BAl2P2As in P3m1, trigonal was studied in ωB97X, where its calculated minimum direct band gap equals 6.099 eV. HfPt2S2Se4 in Cm, monoclinic was studied in optB88-vdW, where its calculated minimum direct band gap equals 0.736 eV. BaYAgSe3 in Cmcm was studied in DFT (PBEsol), where its calculated minimum direct band gap equals 1.481 eV. Within RS-DDH+SOC, Cs2PdTe2 in Immm, orthorhombic is found to have a calculated minimum direct band gap of 2.250 eV. Within M06-SX, In3PS3 in Cm, monoclinic (fixed In3AsS3 cell) is found to have a calculated minimum direct band gap of 1.651 eV. Within HSE03, Ca2Mg2AsSe2Cl in Imm2 is found to have a calculated minimum direct band gap of 2.313 eV. Within HSE06 hybrid DFT, PbMg2ZnSeTe3 in Amm2 is found to have a calculated minimum direct band gap of 1.573 eV, a m_h* (harmonic average over directions) of 0.363 mₑ, a Hill shear modulus of 20.83 GPa, an isotropic Young's modulus in the Voigt–Reuss–Hill (VRH) scheme of 53.67 GPa, a Hill-averaged Poisson ratio of 0.288 and a longitudinal sound velocity v_l (polycrystalline) of 3.406 km s⁻¹. ordered AlP0.2As0.8 in I-4m2, tetragonal was studied in r2SCAN+D3(BJ), where its calculated minimum direct band gap equals 1.909 eV. Within r2SCANh, CsRb2TaPo4 in I-42m is found to have a calculated minimum direct band gap of 1.866 eV. Within DFT (PBEsol), La2GaCoO6 in R-3, rhombohedral is found to have a calculated minimum direct band gap of 0.640 eV. SrMgO2 in P4/mmm was studied in HSE06 hybrid DFT, where its calculated minimum direct band gap equals 3.534 eV and its m_h* (harmonic average over directions) equals 1.002 mₑ. Within HSE06 hybrid DFT, Sr2CdO3 in I4/mmm, tetragonal (under 8 GPa pressure) is found to have a calculated minimum direct band gap of 3.585 eV.